DFT results

Compound	Theory	As-L bond length in the reactant (L = leaving ligand, bound through O) [angstrom]	Total WMBO to the leaving ligand	Relaxed bond force constant k_relaxed for the bond that dissociates [N/m]	q_Bader(leaving ligand) in the reactant [e]	Electronic bond dissociation energy without fragment relaxation [kJ mol⁻¹]
the gas-phase reaction AsH2(OH) → AsH2 + OH	PBE0-D3(BJ)	1.796	0.85	347	-0.59	328